First-principles data

At the r2SCAN level, Sc₆ZnSe₂ [P6̄2m] shows a ρ of 4.482 g/cc, an avg. NN distance rNN of 2.812 Å, an a of 7.512 Å, a lattice constant c of 3.738 Å and a mean Se-site bond distance (CN = 9) of 2.913 Å.

According to r²SCAN+rVV10, B₂PN [P6̄m2] (Pmm2 ordered phase, 0% dissimilar pairs) has a ρ of 2.242 g/cc and an avg. NN distance rNN of 1.680 Å.

According to r2SCAN, Ti₂W₃O₁₂ [Pbcn] has a ρ of 4.735 g/cc, an avg. NN distance rNN of 1.801 Å, an a of 13.14 Å, a b of 9.427 Å, a lattice constant c of 9.501 Å and a mean Ti-site bond distance (CN = 6) of 2.000 Å.

According to PBEsol, K₂RuF₆ [P3̄m1] has a ρ of 3.676 g/cc, an avg. NN distance rNN of 2.123 Å, an a of 5.740 Å, a lattice constant c of 4.642 Å and a mean K-site bond distance (CN = 12) of 2.883 Å.